Simulation summary

gas-phase ion-pair formation e⁻ + Mg(NH2)(OiPr) → Mg(OiPr)⁺ (rearranged) + NH2⁻ + e⁻ | r²SCAN-D4//ωB97X-D3(BJ) (remark: not checked against measurements) | 0 K thermochemical limit for the reaction 9.89 eV
amorphous In-Ga-Zn oxide (In:Ga:Zn = 2:1:2), O atom (bonded to 1 In, 1 Ga and 1 Zn; 1.57 Å from the defect) at interstitial H (charge -1; as a hydroxyl; nearest metals Zn at 2.3 Å, Ga at 2.5 Å, Ga at 2.5 Å, Zn at 2.6 Å and Zn at 2.8 Å) | DFT (r2SCAN) (remark: such values missed their lab check; a learned potential made the glass; metals trap two of the electrons, and in HSE06 such forms are almost never as stable as charge +1) | ¹⁷O NMR quadrupolar coupling parameter C_Q -3.49 MHz | quadrupolar asymmetry parameter η_Q 0.69
amorphous oxide with a metal composition of In:Ga:Zn = 2:1:1, O atom (bonded to 2 Ga and 1 Zn at 1.84 to 2.02 Å), defect-free, melt-quenched sample 4 | DFT (r2SCAN) (remark: such values missed their lab check; a learned potential made the glass) | ¹⁷O NMR quadrupolar coupling parameter C_Q 5.28 MHz | quadrupolar asymmetry parameter η_Q 0.05
a free-standing (101) film of 8 cation layers cut from polar orthorhombic (Pca21) Hf0.5Zr0.5O2, polar axis c, Hf and Zr in alternate planes, 1×2 cell, with 1 × (OH⁻ added on the positive face and H⁺ added on the negative face) per 74 Å² cell | PBEsol on r²SCAN+rVV10 geometries (remark: not checked against measurements) | bulk energy of the parent phase with respect to monoclinic P21/c bulk 55.2 meV per cation
alpha-quartz silica, point defect Fe_i, charge +2, spin 2, about C1 symmetry, nucleus: Si with 4 O at 1.60 to 1.68 Å, 3.6 Å from the atom with the most spin | hybrid DFT (HSE06) (remark: the isotropic part lacks core polarization) | ²⁹Si Fermi contact term -1.20 MHz | ²⁹Si anisotropic HFCC A_aniso (A∥ = A_iso + 2A_aniso) -0.37 MHz
gas-phase reaction InMe2Ph → InMe2 + Ph | a collision-limit estimate on PBE0-D3(BJ) (remark: not checked against measurements) | common logarithm of an upper bound on the high-pressure-limit rate constant in s⁻¹ at 200 °C -13.7 | common logarithm of an upper bound on the high-pressure-limit rate constant in s⁻¹ at 300 °C -7.9 | common logarithm of an upper bound on the high-pressure-limit rate constant in s⁻¹ at 400 °C -3.9
SiHF* → SiF* + H* on the Si-terminated Mo3Si(110) surface | RPBE//rev-vdW-DF2 (remark: the top lies below the separated reactants or products) | forward barrier E_a,fwd, referenced to the adsorbed reactant 0.20 eV
C6H6 adsorbed on Si-terminated hexagonal MoSi2(10-11) | detailed balance with unit sticking on r²SCAN+rVV10//rev-vdW-DF2 (remark: the same calculation in rev-vdW-DF2 missed its lab check on binding energies) | log10 of the desorption rate constant in s⁻¹ at 200 °C 10.2 | log10 of the desorption rate constant in s⁻¹ at 300 °C 10.9 | log10 of the desorption rate constant in s⁻¹ at 400 °C 11.4
V (single atom) / pristine free-standing graphene, relaxed adsorption geometry | r²SCAN+rVV10 (remark: the spin state depends on the k-mesh) | local magnetic moment on the V atom from Hirshfeld partitioning 3.91 μ_B | total spin moment of the cell 5 μ_B
gas-phase dissociative electron attachment e⁻ + AsH2(NHtBu) → AsH(NHtBu)⁻ + H | r²SCAN-D4//ωB97X-D3(BJ) (remark: not checked against measurements) | 0 K thermochemical limit for the reaction 1.93 eV
adlayer of EtCp on Al/Co-terminated CoAl(110), A = 0.91 nm² | RPBE//rev-vdW-DF2 (remark: not checked against measurements) | mean energy of formation per adsorbate from CH4(g) and H2(g) at 1.1 per nm² 7.88 eV | mean energy of formation per adsorbate from CH4(g) and H2(g) at 2.2 per nm² 8.14 eV | mean energy of formation per adsorbate from CH4(g) and H2(g) at 4.4 per nm² 8.83 eV
hydroxylated wurtzite ZnO(0001), with 5.6 bridging OH per nm², reaction O-ZnEt* + O3 → O-Zn(CH2CH2-OOOH)* (oxidant's insertion; following O-H* + ZnEt2 → O-ZnEt* + C2H6; the grafted Zn is bonded to one O and one OH of the surface), 1.08 nm² cell | transition-state theory on r²SCAN+rVV10 (remark: not checked against measurements; a higher saddle may lie on the way; a spin crossing wasn't calculated; an electron probably moves on adsorption; its electronic state is in doubt; one determinant describes ozone poorly; the polar slab has an unscreened field; the surface has already gained unpaired spins) | log₁₀ of the first-order rate constant for reaction from the adsorbed state, in s⁻¹, at 100 °C -0.5 | log₁₀ of the first-order rate constant for reaction from the adsorbed state, in s⁻¹, at 200 °C 2.4 | log₁₀ of the first-order rate constant for reaction from the adsorbed state, in s⁻¹, at 300 °C 4.2 | log₁₀ of the first-order rate constant for reaction from the adsorbed state, in s⁻¹, at 400 °C 5.6
pair of neutral B and Ir atoms in vacuum, lowest state identified, spin-unrestricted SCF | scalar-relativistic r²SCAN | twice the total spin projection (2S_z) at 1.2 Å 0.00 | twice the total spin projection (2S_z) at 1.3 Å 0.00 | twice the total spin projection (2S_z) at 1.4 Å 0.00 | twice the total spin projection (2S_z) at 1.5 Å 2
V3B4 (Immm, orthorhombic), (001) surface orientation, [100] transport direction, no grain boundaries, purely diffuse surface scattering | r²SCAN + a Boltzmann size-effect model (remark: not checked against measurements; its bulk resistivity comes from a calculation that missed its lab check) | resistivity of a 5 nm wide square wire at 295 K 24.2 μΩ cm | resistivity of a 10 nm wide square wire at 295 K 16.1 μΩ cm | resistivity of a 20 nm wide square wire at 295 K 12.1 μΩ cm
w-AlN:B with B at 4.17% of cation sites, (0001) film, ε_xx = ε_yy = +1%, single SQS cell (Al46B2N48) | DFT (PBEsol) (remark: not checked against measurements) | c-axis longitudinal speed of sound under open-circuit conditions 10.69 km s⁻¹
amorphous InGaZnO4 quenched at 270 K/ps, O atom (bonded to 3 In and 1 Zn; 2.89 Å from the defect) at an O vacancy (charge +2; the missing O was bonded to 2 In and 2 Zn; nearest metals In at 2.4 Å, Zn at 2.4 Å, In at 2.4 Å, Zn at 2.5 Å and Zn at 3.2 Å) | DFT (r2SCAN) (remark: not checked against measurements; a learned potential made the glass; without the cell's charged background, about 0.2 eV higher per unit of positive charge; with the core hole its sign may differ) | initial-state O 1s binding energy relative to the average for oxygen in the defect-free film 0.12 eV | O 1s binding energy shift in the initial-state approximation, relative to the same atom without the defect 0.40 eV
otherwise clean GaN(10-10), with one Al atom in the nearest like top site that isn't bonded to the site, reaction CH3* + H* → CH4(g) (recombinative desorption) at two bonded surface atoms (Ga-CH3 and N-H), surface supercell of 1.32 nm² | HSE06-D3(BJ)//r²SCAN+rVV10 (remark: not checked against measurements) | reaction energy ΔE_r to the isolated products 1.75 eV | energy change of reaction up to the adsorbed products 1.46 eV | E_des of the gaseous product 0.29 eV
clean Co(0001), surface Co atom (bonded to 9 Co, and to C of the adsorbate; 0.1 Å above the adsorbate-free surface's top heavy atom; one of 3 alike) beside intact adsorbed benzene, coverage 1.19 × 10¹⁴ cm⁻² | RPBE ΔSCF on r²SCAN+rVV10 geometries (remark: its lab check passed, but had no case like this; its calibration, in a metal, may not carry over; about the mean of a spin-split line) | Co 2p3/2 core-level binding energy relative to E_F (calibrated against one experimental peak) 778.18 eV
gas-phase conversion of AlF3 to Al(HCOO)F2 via protonolysis by HCOOH with release of HF | PBE0-D3(BJ)//ωB97X-D3(BJ) | heat of reaction ΔH at 298 K -37.3 kJ mol⁻¹
clean Mo(110), reaction MoO2Br2 → MoO2Br* + Br* at a full inhibitor layer of bis(dimethylamino)dimethylsilane (bound by SiMe2(NMe2)2 → SiC6H17N2* + ½ H2; 2.0 per nm²), less one molecule per cell,, supercell area of 1.54 nm² | r²SCAN+rVV10 (remark: not checked against measurements; an unconfirmed saddle) | energy of the transition state with respect to the separated reactants -5.54 eV | barrier height measured from the adsorbed state 0.43 eV
polar orthorhombic (Pca21) ZrO2 with Ni on 6.25% of the cation sites and compensating vacancies on 3.12% of the O sites, no applied stress, one quasirandom Zr30Ni2O62 supercell, single-domain homogeneous reversal, Pbcm-mediated, O crossing from one side of the cation planes to the other | r²SCAN+rVV10 | mean distance moved by the anions relative to the cations 0.771 angstrom | effective anion charge averaged over the switching path -1.99 e
substitution step from [WO2(OH)2(H2O)2] + C2H4O2 to [WO2(C2H4O2)(OH)2(H2O)] + H2O in water, ligand, in any protonation state: acetate | r²SCAN-D4/SMD//B3LYP-D4 with 12 explicit outer waters (remark: not checked against measurements, and ωB97M-V/SMD's mean absolute error on binding constants is 1.8 log units) | base-10 logarithm of the equilibrium constant at 25 °C -0.6
rutile-type TiO2 with 2 substitutional B on the Ti sublattice and 1 vacancy on the O sublattice per 8-formula-unit cell, energetically most favorable arrangement found, no external stress, P1 space group, axes of the rutile parent cell with a ≤ b, single-domain fixed-cell response at 0 K | r²SCAN+rVV10 with PBEsol's Born charges and ε∞ (remark: this method missed its lab check; the rutile cell is probably only metastable; the cell is polar, so this may be a frozen ferroelectric's response; undoped rutile TiO2 comes out much too soft) | lowest principal value of the static dielectric constant κ 27.6 | median eigenvalue of the static permittivity tensor ε_s 30.6 | static relative permittivity ε_r (maximum principal value) 41.4
Al2Ca (Fd-3m), Ca on Al's site paired with one Al vacancy | DFT (r2SCAN) (remark: not checked against measurements) | activation volume for migration 8.3 Å³ | Vineyard prefactor 2.1 THz | imaginary mode frequency at the transition state (absolute value) 3.8 THz
SbF⁻ formation by electron attachment to gas-phase SbF2 with loss of a neutral fluorine atom | r²SCAN-D4//ωB97X-D3(BJ) (remark: not checked against measurements) | 0 K thermochemical limit for the reaction 3.30 eV
one Mg atom on free-standing pristine monolayer 1H-MoSe2 | RPBE on r²SCAN+rVV10 geometries (remark: the same calculation in r2SCAN+rVV10 missed its lab check) | binding energy at the most stable site, relative to the free atom (positive = bound) 0.01 eV
a Si dangling bond (backed by two Si and one O) near the interface of HfO2 on Si(001), 0.6 Å into the Si from interface 2, the lower (001) face of Si against HfO2 | DFT (r2SCAN) (remark: one site in one model; the same calculation in HSE06 failed its lab check) | spacing of the (q/q−1) and (q+1/q) charge transition levels, U_eff = ε(q/q−1) − ε(q+1/q), at q = 0 0.74 eV
interstitial H in amorphous In-Ga oxide (In:Ga = 1:1), mean over sites, Fermi level at the conduction band minimum, against ½H2 | DD-PBE0 (remark: a learned potential made the glass; not checked against measurements; some of its traps are shallow in r2SCAN, and may ionise in a larger cell) | charged-state formation energy (q = -1) 0.36 eV
amorphous oxide with a metal composition of In:Ga:Zn = 5:1:6, Zn atom (bonded to 4 O; 3.09 Å from the defect) at an O vacancy holding one H (charge -1; as H on metal; the missing O was bonded to 1 In and 3 Zn; nearest metals Zn at 1.6 Å, Zn at 1.8 Å, In at 2.0 Å, Zn at 2.2 Å and Zn at 3.1 Å) | DFT (r2SCAN) (remark: not checked against measurements; a learned potential made the glass; it may ionize in a larger cell; metals trap two of the electrons, and in HSE06 such forms are almost never as stable as charge +1; without the cell's charged background, about 0.2 eV higher per unit of positive charge; with the core hole its sign may differ) | initial-state Zn 1s binding energy relative to the average for zinc in the defect-free film -0.20 eV | Zn 1s binding energy shift in the initial-state approximation, relative to the same atom without the defect -0.09 eV
2H-tungsten diselenide, point defect Ti_W | G0W0 from r²SCAN + r²SCAN+rVV10 relaxation energies (remark: less sure for a partly filled d or f shell; not converged with the cell's size; not checked against measurements) | ε(-1/-2) − E_v 0.83 eV
a-Al2O3 with an OH site density of 7.2 sites/nm², PH3 adsorbed, lateral cell area 1.11 nm², under 10 Pa of gas | transition-state theory on r²SCAN+rVV10 (remark: not checked against measurements; includes a surface proton's move; one patch of a glass that a learned potential made; the slab has a lower form) | base-10 logarithm of the equilibrium fractional coverage of the intact adsorbate at 250 °C, without reactions -6.6
gas-phase ion-pair formation e⁻ + Y(SMe)3 → Y(SMe)2⁺ + SMe⁻ + e⁻ | PBE0-D3(BJ)//ωB97X-D3(BJ) (remark: not checked against measurements) | 0 K thermochemical limit for the reaction 7.84 eV